Simulation summary

Q: What does r2SCAN+rVV10//rev-vdW-DF2 give for the reaction Zn(iPr-amd)(C2H5)* → Zn(C2H5)* + iPr-amd* on Co(0001) (iPr-amd: N,N'-diisopropylacetamidinate) (remark: this method puts whole depositions too far uphill)?
A: The reaction energy at infinite separation of the adsorbed species is -0.32 eV.

Task: estimate the rev-vdW-DF2//r2SCAN+rVV10 result for the reaction Ru(tmm)(CO)3 → Ru(tmm)(CO)2* + CO* (Ru(tmm)(CO)3 = tricarbonyl(trimethylenemethane)ruthenium) at a full inhibitor layer of aniline (bound by aniline → C6H6N* + H*; 4.5 per nm²), less one molecule per cell, on bare C54-TiSi2(001) (1.57 nm² cell) (remark: not checked against measurements; a spectator ligand has slipped on or left its metal; other bonds change too; the inhibitors move aside, over an unknown barrier; the slab has a lower form).
Answer: ΔE, separated reactants → adsorbed products 0.53 eV

Task: estimate the optB88-vdW//rev-vdW-DF2 result for decomposition of adsorbed CH3C(CH2)NC(CH2)N to adsorbed CH3CCH2 and adsorbed CH2C(N)N on Ni/Si-terminated NiSi(111) (remark: not checked against measurements).
Answer: reaction energy at infinite separation of the adsorbed species -0.71 eV

Q: What does HSE06-D3(BJ)//r2SCAN+rVV10 give for the reaction EtSH → SEt* + H* (by S-H scission; EtSH = ethanethiol) on amorphous Al2O3 with 7.2×10¹⁴ OH/cm² (1.11 nm² cell) (remark: not checked against measurements; one patch of a glass that a learned potential made; the slab has a lower form)?
A: The ΔE, separated reactants → adsorbed products is -0.35 eV.

Task: estimate the r2SCAN+rVV10//rev-vdW-DF2 result for the cleavage of the acetylacetonate ligand from adsorbed AlH(acac) on Al/Ir-terminated IrAl(110) (both fragments remaining adsorbed) (acac: acetylacetonate) (remark: this method puts whole depositions too far uphill; a bond is so stretched that an adsorbate may be little more than its pieces).
Answer: reaction energy at infinite separation of the adsorbed species 1.62 eV

Q: What does rev-vdW-DF2 give for the reaction CH3NH* → CH2NH* + H* on Si-terminated tetragonal WSi2(112) (remark: not checked against measurements)?
A: The reaction energy at infinite separation of the adsorbed species is 0.21 eV.

Task: estimate the RPBE//rev-vdW-DF2 result for the reaction CH3NH* → CH3N* + H* on Si-terminated NiSi2(111) (remark: not checked against measurements).
Answer: reaction energy at infinite separation of the adsorbed species 1.11 eV

Task: estimate the rev-vdW-DF2 result for the reaction Ru(cod)(CO)* → Ru(cod)* + CO* on Ru(0001) (cod: 1,5-cyclooctadiene) (remark: this method puts whole depositions too far uphill).
Answer: reaction energy at infinite separation of the adsorbed species 0.17 eV